According to PBEsol+DMFT, hexagonal Zr₆MnIn₂ (space group P6̄2m, No. 189) has a largest long-lived d-shell local moment in the paramagnetic state of 0.242 μB and a largest instantaneous d-shell magnetic moment of 2.021 μB.
At the PBEsol+DMFT level, CrAlSe3 (space group Cmc21) shows a largest long-lived d-shell local moment in the paramagnetic state of 3.257 μB and a largest instantaneous d-shell magnetic moment of 3.452 μB.
At the PBEsol+DMFT level, MnPdNi6 (space group P-6m2) shows a largest long-lived d-shell local moment in the paramagnetic state of 3.715 μB and a largest instantaneous d-shell magnetic moment of 3.841 μB.
At the PBEsol+DMFT level, Sc2NbVO8 (space group Amm2) shows a largest long-lived d-shell local moment in the paramagnetic state of 0.000 μB and a largest instantaneous d-shell magnetic moment of 1.472 μB.
At the PBEsol+DMFT level, a neutral Ru vacancy in orthorhombic ZrRuAl (space group Cmcm, No. 63) (supercell of 36 atoms) shows a largest long-lived d-shell local moment in the paramagnetic state of 0.068 μB and a largest instantaneous d-shell magnetic moment of 1.472 μB.
According to PBEsol+DMFT, Au substituting for Al in gamma′-Ni3Al (space group Pm-3m) (1 in 8) has a largest long-lived d-shell local moment in the paramagnetic state of 0.171 μB and a largest instantaneous d-shell magnetic moment of 1.004 μB.
According to PBEsol+DMFT, Nb substituting for Cd in chalcopyrite CdSiAs2 (space group I-42d) (1 in 10) has a largest long-lived d-shell local moment in the paramagnetic state of 1.579 μB and a largest instantaneous d-shell magnetic moment of 2.143 μB.
At the PBEsol+DMFT level, a Ge atom occupying a C lattice site (next to 3 Mo and 1 W) in trigonal W₂MoSiC₄ (space group P3m1, No. 156) (1 out of 16) shows a largest long-lived d-shell local moment in the paramagnetic state of 0.166 μB and a largest instantaneous d-shell magnetic moment of 1.747 μB.
According to PBEsol+DMFT, a Cd atom occupying a Ga lattice site in orthorhombic NiGaAlO₄ (space group Imma, No. 74) (1 out of 4) (remark: not the ground state) has a largest long-lived d-shell local moment in the paramagnetic state of 1.835 μB and a largest instantaneous d-shell magnetic moment of 1.879 μB.
At the PBEsol+DMFT level, monoclinic TiV₃C₂As₂ (space group Cm, No. 8) shows a largest long-lived d-shell local moment in the paramagnetic state of 0.158 μB, a largest instantaneous d-shell magnetic moment of 1.792 μB and a ratio of the quasiparticle effective mass to the band mass of 1.192.
At the PBEsol+DMFT level, a (010) slab of monoclinic Sr₂FeNbO₆ (space group P2₁/c, No. 14) (5.6 Å thick film) (remark: not the ground state) shows a largest long-lived d-shell local moment in the paramagnetic state of 4.647 μB and a largest instantaneous d-shell magnetic moment of 4.682 μB.
According to PBEsol+DMFT, orthorhombic Ni₄PdAg₃ (space group Fmmm, No. 69) has a largest long-lived d-shell local moment in the paramagnetic state of 0.529 μB, a largest instantaneous d-shell magnetic moment of 1.017 μB and a ratio of the quasiparticle effective mass to the band mass of 3.555.